{"formula": "wurtzite cadmium selenide", "case": "point defect P_Se", "xc": "r2SCAN+rVV10", "closest phosphorus–cadmium distance, charge state 0 [angstrom]": 2.51, "distance of the P atom from the lattice site, charge 0 [angstrom]": 0.05}